Computed values

| crystal | space group | system | method | remark | result |
|---|---|---|---|---|---|
| 2H-WS<sub>2</sub> | - | defect pair of a S vacancy and a N atom occupying a S lattice site, 2H polytype, at the measured lattice, charge -1, C1 symmetry, local vibrational mode: the 2nd highest of 4 | DFT (r2SCAN) | - | isotope shift of the harmonic wavenumber (¹⁵N in place of ¹⁴N at the defect's N) -19.5 cm-1 |
| ordered Hf<sub>0.5</sub>Zr<sub>0.5</sub>O<sub>2</sub> | Pc, No. 7 | defect pair of a native O interstitial and a Si atom occupying a Hf lattice site, polar orthorhombic phase, Hf and Zr in alternate (001) planes, charge -1, spin 1/2, about C1 symmetry, nucleus: Zr with 8 O at 2.13 to 2.45 Å, 2.29 Å from the atom with the most spin | DD-PBE0 on HSE06 geometries | this charge is never the stable one; the isotropic part lacks core polarization | axial ⁹¹Zr hyperfine coupling b (A∥ = a + 2b) 0.69 MHz |
| (11-20) surface of 4H-SiC with H adsorbed on the remaining sites | - | reaction Si2H6(g) → SiH3* + SiH3* (dissociative adsorption; SiH3 goes to the Si atom and SiH3 to the C atom) at two bonded surface atoms (bare Si and bare C), 1.07 nm² cell | r²SCAN+rVV10 | its k-points omit Γ, so the gap may be too wide | highest occupied level of the slab (before the step, relative to vacuum) -5.05 eV; lowest unoccupied level of the slab (before the step, relative to vacuum) -3.04 eV; highest occupied level of the slab (after the step, with any gaseous product gone, relative to vacuum) -5.85 eV; lowest unoccupied level of the slab (after the step, with any gaseous product gone, relative to vacuum) -1.95 eV |
| Ru substituting for Sc at the coincidence interface of Al3Sc(111) with Ru(0001) | - | one solute atom per 0.87 nm², matched at 3:13 surface cells, rotated by 16.1°, Ru strained by 2.7% and 2.7% | DFT (PBEsol) | the same calculation in r2SCAN missed its lab check; an idealized interface, with no sites tried inside the Ru; the conductor would break within itself first | Rice-Wang change in the work of separation per solute atom (negative if embrittling) (solute on the Ru fracture surface) 3.55 eV |
| Ruddlesden-Popper Sr5Ti4O13 with 2 La for Sr and 2 Al for Ti in 2 formula units | - | lowest arrangement found, stress-free, space group P-1 | r²SCAN+rVV10 | not checked against measurements; its symmetry isn't settled | mean bond length of Al 1.908 Å; shortest bond of Al 1.881 Å; effective coordination number of Al 6; largest displacement of Al from its ideal site 0.00 Å; largest displacement of O from its ideal site 0.16 Å |
| amorphous In-Ga-Zn oxide (In:Ga:Zn = 1:1:2) | - | O atom (of a hydroxyl; neighbours Ga at 1.85 Å (which has 4 O), Zn at 1.97 Å (4 O); H at 0.996 Å; 1.0 Å from the defect) at interstitial H (charge -1; as a hydroxyl; nearest metals Ga at 2.3 Å, Zn at 2.5 Å, Ga at 2.5 Å, Ga at 2.8 Å and Zn at 3.0 Å) | HSE06 ΔSCF on r²SCAN geometries | a learned potential made the glass; metals trap two of the electrons, and in HSE06 such forms are almost never as stable as charge +1; includes a lasting rearrangement of the glass; without the cell's charged background, about 0.2 eV higher per unit of positive charge | core-level O 1s binding-energy shift (relative to its element's mean in the defect-free film) 1.17 eV |
| NH/TiN(111) (1 ML, bulk-continuation N sites) | - | surface Ti atom (bonded to 3 N, and to O and C of the adsorbate; 0.8 Å above the adsorbate-free surface's top heavy atom) beside intact adsorbed hexafluoroacetylacetone (enol), coverage 1.08 per nm² | RPBE ΔSCF on r²SCAN+rVV10 geometries | its lab check passed, but had no case like this; an idealized termination; its calibration, in a metal, may not carry over; a bond of the surface opens | core-level Ti 2p3/2 binding energy (from the Fermi level, calibrated to one measured line) 455.23 eV |
| wurtzite AlN with O on 6.25% of the anion sites and compensating vacancies on 2.08% of the cation sites | - | (0001) film at +3% biaxial strain, Al47N45O3 cell, uniform polarization reversal through the layered hexagonal structure | HSE06 on r²SCAN+rVV10 geometries | not checked against measurements | switching barrier 195.2 meV per formula unit |